1. Sc2HfSe4 [P2/m]: r2SCAN+rVV10 ρ 6.30 g cm⁻³, E_coh per atom 5.46 eV per atom, total DOS at the Fermi energy 0.395 per eV per atom
2. SnSrGe [P3m1, No. 156]: PBEsol ρ 5.44 g cm⁻³, total DOS at the Fermi energy 0.12 per eV per atom
3. Ir6RhOs [Fm-3m, No. 225]: r2SCAN ρ 21.27 g cm⁻³, formation energy with respect to competing phases 21 meV atom⁻¹, E_coh per atom 7.04 eV per atom, total DOS at the Fermi energy 0.94 per eV per atom
4. TaHg2OF5 [P-1, No. 2]: r2SCAN+D4 ρ 7.54 g cm⁻³, formation energy with respect to competing phases -30 meV atom⁻¹
5. TlNaCO3 [C2/m, No. 12]: r2SCAN+rVV10 ρ 5.81 g cm⁻³, formation energy with respect to competing phases 16 meV atom⁻¹, E_coh per atom 4.85 eV per atom
6. CsAlO2 [Fd-3m]: r2SCAN ρ 4.74 g cm⁻³
7. CsSeS [C2/c, No. 15]: r2SCAN+rVV10 ρ 3.71 g cm⁻³, formation energy with respect to competing phases 62 meV atom⁻¹, E_coh per atom 3.00 eV per atom
8. RaLiCl3 [R-3c, No. 167]: PBEsol ρ 4.82 g cm⁻³
9. Rb2ZrF6 [P-3m1]: r2SCAN ρ 4.03 g cm⁻³, formation energy with respect to competing phases -12 meV atom⁻¹, E_coh per atom 5.06 eV per atom
10. Sn2PS [R-3m]: r2SCAN ρ 5.50 g cm⁻³, total DOS at the Fermi energy 0.418 per eV per atom
11. AlMnCu2 Heusler alloy: r2SCAN ρ 6.74 g cm⁻³, formation energy with respect to competing phases -5 meV atom⁻¹, E_coh per atom 3.88 eV per atom, total DOS at the Fermi energy 0.30 per eV per atom [measured: density 6.55 g/cm³ (bcc, 298 K)]
12. Ga2BeSe4 [I-4, No. 82]: r2SCAN ρ 4.92 g cm⁻³, formation energy with respect to competing phases -8 meV atom⁻¹, E_coh per atom 3.58 eV per atom
13. LuNa3F6 [Cm, No. 8]: r2SCAN+rVV10 ρ 4.68 g cm⁻³, formation energy with respect to competing phases 73 meV atom⁻¹, E_coh per atom 4.85 eV per atom
14. BeN3Cl [P2/c, No. 13]: r2SCAN ρ 1.88 g cm⁻³, formation energy with respect to competing phases 310 meV atom⁻¹, E_coh per atom 4.29 eV per atom
15. V2UO8 [C2/m, No. 12]: r2SCAN+rVV10 ρ 5.55 g cm⁻³, formation energy with respect to competing phases 39 meV atom⁻¹, E_coh per atom 6.25 eV per atom [measured: V2UO8 (orthorhombic, Pnma): density 4.43 g/cm³ (experimental density)]
16. Hg5Mg6 [Ibam, No. 72]: r2SCAN ρ 8.05 g cm⁻³, formation energy with respect to competing phases 35 meV atom⁻¹, E_coh per atom 1.33 eV per atom, total DOS at the Fermi energy 0.35 per eV per atom